DFT-HSE06 predicts that the V_In-Mg_In complex in bixbyite diindium trioxide (charge 0, spin 1, on the In site with 6 O at a mean 2.18 Å and the In site with 6 O at a mean 2.19 Å, about C1 symmetry, nucleus: In with 5 O at 2.09 to 2.16 Å, 2.97 Å from the atom with the most spin) (remark: the isotropic part lacks core polarization) has an indium-115 isotropic HFC constant of -9.04 MHz and an axial component of the ¹¹⁵In hyperfine tensor, (A∥ − a_iso)/2 of 0.72 MHz.
PBEsol on HSE06 geometries predicts that technetium replacing gallium in monoclinic GaInO4Zn (P2/m, no. 10) (Ga and Zn ordered in rows, charge +2, spin 1, about Cs symmetry, nucleus: In with 6 O at 2.15 to 2.31 Å, 3.67 Å from the atom with the most spin) (remark: the isotropic part lacks core polarization) has an indium-115 isotropic HFC constant of 28.9 MHz and an axial component of the ¹¹⁵In hyperfine tensor, (A∥ − a_iso)/2 of 2.32 MHz.